Computed values

a-InGaZnO4 at a low density of 5.24 g/cm³, O atom (bonded to 2 In and 2 Zn; to 1 In, 1 Ga and 2 Zn without the defect; 3.17 Å from the defect) at an O vacancy holding one H (charge -1; as H on metal; the missing O was bonded to 2 In and 1 Zn; nearest metals In at 1.6 Å, In at 1.8 Å, Zn at 2.2 Å, Zn at 2.6 Å and In at 3.4 Å) by r2SCAN (remark: such values missed their lab check; a learned potential made the glass; metals trap two of the electrons, and in HSE06 such forms are almost never as stable as charge +1) -> ¹⁷O quadrupole coupling C_Q (eQV_zz/h) 2.38 MHz, quadrupole asymmetry parameter η 0.83